DFT results

According to PBE, monoclinic AlGa2ScO6 in Cm, #8 has a ΔH_f of -2.54 eV per atom.
According to PBE, tetragonal AuNaF4 in I4/mcm, #140 (biaxially strained by +1% in the (110) plane) (remark: doubtful) has a directional harmonic mean hole mass ⟨1/m_h*⟩⁻¹ of 2.506 m0.
According to PBEsol, monoclinic La5N4Sb in C2/m, #12 (biaxially strained by -1% in the (010) plane) has a distance from N to its farthest first-shell neighbor of 2.708 Å and a lattice strain Δd/d_0 of the (010) planes of 0.810 %.
At the PET-OMat-S (machine-learned potential) level, orthorhombic ZnCuSc in Cmcm, #63 shows a bulk modulus K of 89 GPa.
At the SevenNet-l3i5 (machine-learned potential) level, trigonal TiZrHfN3 in P3m1, #156 (remark: without LO-TO splitting) shows a highest phonon wavenumber at q = 0 (without LO–TO splitting) of 551 cm⁻¹.
At the MACE-MPA-0 (machine-learned potential) level, wurtzite BeSe (biaxially strained by +3% in the (0001) plane) shows an E(ε) − E(0) of 17.32 meV/atom and an average in-plane stress (tensile positive) of 4.956 GPa.
At the r2SCAN+rVV10 level, orthorhombic Ta2Si2CGe3 in Cmm2, #35 shows a theoretical band-gap energy of 0.00 eV.
According to revPBE+U, tetragonal TiBaO3 in P4mm, #99 (constrained to the PbTiO3 lattice) has a theoretical band-gap energy of 2.42 eV. Measurements on unstrained TiBaO3 (tetragonal, P4mm) find a band gap of 3.3 eV.